r2SCAN+U+rVV10 run on KSrCrCl6 (P-31c) finished: electrons per atom (filled shells, K 3p) = 6.0, band centre from the valence band top (filled shells, K 3p) = -11.22 eV, electrons per atom (filled shells, Cr 3d) = 4.4, band centre from the valence band top (filled shells, Cr 3d) = -1.81 eV, electrons per atom (filled shells, Cl 3p) = 5.6, band centre from the valence band top (filled shells, Cl 3p) = -1.41 eV
r2SCAN shifted to the HSE06 gap + spin-orbit coupling run on TaUCsO6 (Imma, #74) finished: onset of direct absorption at 1 per μm = 3.46 eV, calculated onset above band gap = 0.20 eV, onset of direct absorption at 10 per μm = 4.38 eV, direct absorption at 589 nm = 0.00 per μm, efficiency of an ideal solar cell 0.5 μm thick by direct absorption = 1.3 %
r2SCAN shifted to the HSE06 gap run on Fe2MoP12 (Pbcn, #60) finished: refractive index at 589 nm (along a) = 4.82, refractive index at 589 nm (along b) = 4.76, refractive index at 589 nm (along c) = 4.60
DFT-r2SCAN run on GaMg14Si (Amm2, #38) finished: states at the Fermi level per eV per atom of its element (Ga 4s) = 0.068, states at the Fermi level per eV per atom of its element (Ga 4p) = 0.37, states at the Fermi level per eV per atom of its element (Si 3p) = 0.44
DFT-r2SCAN run on AgAu4Zn8 (Pmm2) finished: absorption of a small sphere in water (400 to 700 nm) = 14 μm²/μm³, absorption of a small sphere in water (700 to 1350 nm) = 2.6 μm²/μm³
DFT-r2SCAN run on WV3 (P4/mmm, #123) finished: mean interband ε2 from 800 to 2500 nm = 32
DFT-r2SCAN run on In3Pd4Y (P4/mmm, #123) finished: nearest neighbours (Pd–In) = 2.82 Å, nearest neighbours (Y–Pd) = 2.94 Å
DFT-r2SCAN run on V3P (P42/n) finished: plasma frequency = 1.79 eV, rms Fermi velocity = 1.58 ×10⁵ m/s, resistivity times mean free path = 25.9 ×10⁻¹⁶ Ω m², lowest plasma frequency = 1.73 eV, highest plasma frequency = 1.81 eV, resistivity times mean free path along best axis = 24.8 ×10⁻¹⁶ Ω m²